Calculated properties

We ran PBEsol on Ag diffusion along the coincidence interface of Cu(111) with Ta-terminated trigonal Ta2N(0001) (13:9 lattice match, 13.9° rotation, strains of -1.2% and -1.2% in Ta₂N) (remark: the same calculation in r2SCAN missed its lab check; an idealized interface) and found that its ΔE_sub of Ag relative to the most stable Ag state there is 0.00 eV and its energy of the Ag–vacancy pair on the Cu lattice sites above the Ag ground-state configuration there is 0.30 eV.